Simulation summary

* a regular Si-Si bond near the interface of SiO2 on Si0.5Ge0.5(001) strained to Si, 1.6 Å into the Si0.5Ge0.5 from interface 1, total charge 0, reaction: Si-Si + NH3 → Si-NH2 + H-Si: RPBE (remark: one path at one site in one model; an end point may not be fully relaxed; the start differs between HSE06 and r2SCAN; not checked against measurements) EIS relative to neutral site + NH₃(g) 1.05 eV